Within r2SCAN meta-GGA, Zn<sub>5</sub>Rh<sub>8</sub>B<sub>4</sub> (Cmmm) is found to have a 4d-projected electron count per Rh site in the occupied bands of 8.4, a rhodium 4d band centre (filled states only, Fermi level at zero) of -3.11 eV, a 3d-projected electron count per Zn site in the occupied bands of 10, a zinc 3d band centre (filled states only, Fermi level at zero) of -7.40 eV, a 2p-projected electron count per B site in the occupied bands of 2.4 and a boron 2p band centre (filled states only, Fermi level at zero) of -4.82 eV.

CuNiCa<sub>2</sub> (Amm2) was studied in r2SCAN meta-GGA, where its 3d-projected electron count per Ni site in the occupied bands equals 9.1, its nickel 3d band centre (filled states only, Fermi level at zero) equals -1.27 eV, its 3d-projected electron count per Cu site in the occupied bands equals 9.8 and its copper 3d band centre (filled states only, Fermi level at zero) equals -3.12 eV.

Na$_2$CoGeO$_4$ (No. 7) was studied in r2SCAN+U, where its modulus of rigidity equals 27.1 GPa, its Young's modulus equals 72.7 GPa, its lateral contraction ratio ν equals 0.34, its density equals 3.75 g/cm3, its bulk modulus equals 74.4 GPa and its elastic anisotropy (universal index) equals 0.93.

Within r2SCAN+U+rVV10, V<sub>2</sub>InK<sub>3</sub>Cl<sub>9</sub> (P-3m1) is found to have a m<sub>e</sub>* in the ab plane of 5.1 m_e and an electron m* (∥ c) of 3.5 m_e.

Within r2SCAN meta-GGA, Zn<sub>13</sub>Eu (Fm-3c) is found to have an interband ε<sub>2</sub> at 3 eV of 22 and an interband ε<sub>2</sub> at 5 eV of 3.9.

Within r2SCAN + spin-orbit coupling, TeO<sub>2</sub> (Fdd2) is found to have a valence-band spin-splitting energy of 6 meV, a spin splitting Δ<sub>CB</sub> of 6 meV and a spin-splitting coefficient α for conduction electrons of 0.18 eV Å.

Within r2SCAN meta-GGA, LaAu4GaAl8 (I4/mmm) is found to have a bare plasma frequency ω<sub>pl</sub> of 4.59 eV, an rms Fermi velocity ⟨v_F²⟩^(1/2) of 7.40 ×10⁵ m/s, a ρλ of 19.1 ×10⁻¹⁶ Ω m², a smallest principal plasma frequency of 3.07 eV, a largest principal plasma frequency of 5.19 eV and a product of resistivity and electron mean free path along the most favourable axis of 15.4 ×10⁻¹⁶ Ω m².

Sn<sub>2</sub>AgMg<sub>2</sub> (Cmmm) was studied in r2SCAN meta-GGA, where its EFG V<sub>zz</sub> (Mg) equals -0.20 ×10²¹ V/m², its electric field gradient asymmetry η at the magnesium nucleus equals 0.94, its size of the Mg NMR quadrupolar coupling C<sub>Q</sub> equals 0.950 MHz, its position of the highest-frequency peak in the magnesium NQR spectrum equals 0.254 MHz, its EFG V<sub>zz</sub> (Ag) equals 1.68 ×10²¹ V/m² and its electric field gradient asymmetry η at the silver nucleus equals 0.74.

GaNi<sub>4</sub>Nb (C2/m) was studied in r2SCAN meta-GGA, where its 4d-projected electron count per Nb site in the occupied bands equals 4.4, its niobium 4d band centre (filled states only, Fermi level at zero) equals -3.21 eV, its 3d-projected electron count per Ni site in the occupied bands equals 8.8, its nickel 3d band centre (filled states only, Fermi level at zero) equals -2.06 eV, its 4s-projected electron count per Ga site in the occupied bands equals 1.2 and its gallium 4s band centre (filled states only, Fermi level at zero) equals -7.62 eV.

Within r2SCAN meta-GGA, GaCo<sub>2</sub>Sr (P6<sub>3</sub>/mmc) is found to have an interband ε<sub>2</sub> at 0.5 eV of 3.8, an interband ε<sub>2</sub> at 0.75 eV of 7.4, an interband ε<sub>2</sub> at 1 eV of 13, an interband ε<sub>2</sub> at 1.25 eV of 21, an interband ε<sub>2</sub> at 1.5 eV of 22 and an interband ε<sub>2</sub> at 2 eV of 10.

K<sub>2</sub>BC<sub>3</sub>N<sub>3</sub> (Fdd2) was studied in r2SCAN meta-GGA, where its electron density-of-states effective mass equals 6.9 m_e, its effective density of states at the conduction band edge at 300 K equals 4.5e+20 cm^-3, its energy separation to the next conduction band equals 0.01 eV, its effective mass of holes equals 5.1 m_e, its DOS effective mass m*<sub>DOS</sub> (holes) equals 6.5 m_e and its effective DOS N<sub>v</sub> (T = 300 K) equals 4.2e+20 cm^-3.

Within r2SCAN+rVV10, C<sub>10</sub>H<sub>6</sub>N<sub>8</sub> (P2<sub>1</sub>/c) is found to have a 2p-projected electron count per C site in the occupied bands of 2.5, a centroid of the occupied C 2p PDOS (E<sub>VBM</sub> = 0) of -5.67 eV, a 1s-projected electron count per H site in the occupied bands of 0.7, a centroid of the occupied H 1s PDOS (E<sub>VBM</sub> = 0) of -6.20 eV, a 2p-projected electron count per N site in the occupied bands of 3.4 and a centroid of the occupied N 2p PDOS (E<sub>VBM</sub> = 0) of -4.34 eV.

Within r2SCAN meta-GGA, GaCuAg<sub>2</sub>S<sub>4</sub> (I-4) is found to have a 4d-projected electron count per Ag site in the occupied bands of 9.7, a silver 4d band centre (filled states only, Fermi level at zero) of -3.59 eV, a 3d-projected electron count per Cu site in the occupied bands of 9.5, a copper 3d band centre (filled states only, Fermi level at zero) of -2.45 eV, a 4s-projected electron count per Ga site in the occupied bands of 1.0 and a gallium 4s band centre (filled states only, Fermi level at zero) of -8.18 eV.

Within r2SCAN meta-GGA, Ga<sub>2</sub>In<sub>5</sub> (P4/mbm) is found to have a minimum indium–gallium bond distance d<sub>min</sub> of 3.07 Å.

Within r2SCAN+rVV10, SnZrO<sub>3</sub> (R-3) is found to have a modulus of rigidity of 24.1 GPa, a Young's modulus of 60.2 GPa, a lateral contraction ratio ν of 0.25, a density of 4.97 g/cm3, a bulk modulus of 23.0 GPa and an elastic anisotropy (universal index) of 7.2.

Mn<sub>4</sub>Ni<sub>2</sub>Zn<sub>3</sub>O<sub>12</sub> (C2/c) was studied in r2SCAN+U, where its elastic constant C<sub>44</sub> equals 91.3 GPa, its elastic constant C<sub>55</sub> equals 93.5 GPa, its elastic constant C<sub>66</sub> equals 89.5 GPa, its elastic constant C<sub>15</sub> equals 10.9 GPa, its elastic constant C<sub>25</sub> equals -4.7 GPa and its elastic constant C<sub>35</sub> equals 5.8 GPa.

ZnCrTeO6 (P-31c) was studied in r2SCAN meta-GGA, where its mean net atomic charge of Zn from Bader analysis equals 1.46 e, its mean net atomic charge of Cr from Bader analysis equals 2.06 e, its mean net atomic charge of Te from Bader analysis equals 3.41 e and its mean net atomic charge of O from Bader analysis equals -1.16 e.

IrNiCo<sub>14</sub> (P4/mmm) was studied in r2SCAN meta-GGA, where its enthalpy of formation equals 0.01 eV atom⁻¹.

Within HSE06 hybrid DFT, HoSmLi<sub>2</sub>Te<sub>4</sub> (P2/m) (remark: 4f levels left out) is found to have a calculated band gap of 1.45 eV.

CrMg<sub>2</sub>LaN<sub>4</sub> (Pmn2<sub>1</sub>) was studied in r2SCAN meta-GGA, where its average volume per atom equals 13.9 Å³/atom.

Within r2SCAN+rVV10, CsLi3Ca4Br12 (Im-3) is found to have a position of the highest-frequency peak in the bromine NQR spectrum of 32.5 MHz.

Re<sub>3</sub>Li<sub>4</sub>O<sub>8</sub> (R-3m) was studied in r2SCAN meta-GGA, where its enthalpy of formation equals -1.88 eV atom⁻¹.

KLiNpF6 (P-31c) was studied in r2SCAN shifted to the HSE06 gap, where its long-wavelength refractive index equals 1.44, its electronic part of the relative permittivity (ε<sub>el</sub>) equals 2.07, its n(589 nm) equals 1.45, its zero-frequency electronic birefringence Δn(0) equals 0.026, its birefringence value (Δn) at λ = 589 nm equals 0.027 and its Abbe no. equals 77.

PtZr<sub>3</sub>P (Cmcm) was studied in r2SCAN meta-GGA, where its minimum zirconium–phosphorus bond distance d<sub>min</sub> equals 2.54 Å and its minimum zirconium–platinum bond distance d<sub>min</sub> equals 2.75 Å.